Simulation summary

## Be4AlC2N (space group P63mc)
r2SCAN+rVV10 results
calculated energy gap: 2.03 eV

## Li4AlBO2N2 (space group Pmmn)
r2SCAN results
mass per unit volume: 2.02 g cm⁻³
decomposition energy ΔE_d (compound minus competing phases): 50 meV per atom
cohesive energy per atom: 4.88 eV/atom

## Th3Pt4Sb4 (space group P-43m)
HSE06 results
calculated energy gap: 0.87 eV

## LuBiSnO6 (space group P-1)
r2SCAN+rVV10 results
magnetization M: 0.00 Bohr magnetons per atom

## ScBeCF (space group P63mc), (20-21) facet
r2SCAN results
remark: may be polar
surface formation energy: 1.53 J/m²

## cubic WC
r2SCAN results
E_f: 0.32 eV/atom
experimental value: WC (simple hexagonal metal sublattice, P-6m2): formation enthalpy -41 kJ/mol (298 K)

## Cu2VS2 (space group P2/m)
r2SCAN+rVV10 results
atomic volume: 16.4 A^3/atom

## Mg6Sn5P12 (space group I-43m)
r2SCAN results
mass per unit volume: 2.94 g cm⁻³
decomposition energy ΔE_d (compound minus competing phases): 236 meV per atom
cohesive energy per atom: 3.11 eV/atom

## CaFeO2 (space group P21/m)
r2SCAN+U results
mass per unit volume: 4.43 g cm⁻³
decomposition energy ΔE_d (compound minus competing phases): 40 meV per atom

## WIr2Be9 (space group Pmmn)
r2SCAN results
mass per unit volume: 9.46 g cm⁻³
decomposition energy ΔE_d (compound minus competing phases): 131 meV per atom
cohesive energy per atom: 5.03 eV/atom
density of states at the Fermi level: 0.11 per eV per atom

## Sr2Mg3S5 (space group Pmn21)
r2SCAN results
calculated energy gap: 2.52 eV

## BiAlO3 (space group Pna21), non-spin-polarized
r2SCAN results
mass per unit volume: 6.28 g cm⁻³
cohesive energy per atom: 5.08 eV/atom
experimental value: BiAlO3 (perovskite, R3c): density 8.201 g/cm³ (from unit-cell volume)

## Fe3O4 (space group Imma), start: HSE06
DFT (HSE06) results
bandgap of the HSE06 calculation used as input to G0W0: 0.85 eV

## Rh4O3 (space group P-4m2)
r2SCAN results
mass per unit volume: 9.29 g cm⁻³
decomposition energy ΔE_d (compound minus competing phases): 155 meV per atom
cohesive energy per atom: 4.81 eV/atom
density of states at the Fermi level: 0.75 per eV per atom

## FeSc2AlO6 (space group P-6m2), (10-10) surface
r2SCAN+U results
surface formation energy: 1.26 J/m²

## Mn3P2 (space group P42/nmc)
r2SCAN+rVV10 results
E_f: -0.51 eV/atom